First-principles data

- CaRu3B2 (P6/mmm): MS-PBEl volume 13.2 Å³/atom
- CaAgSI (R-3m, no. 166): r2SCAN+D3(BJ) volume 27.1 Å³/atom
- Mg4ZnSe5 (R3m): BLYP volume 27.2 Å³/atom
- PbCaS2 (R-3m, no. 166): TM volume 24.7 Å³/atom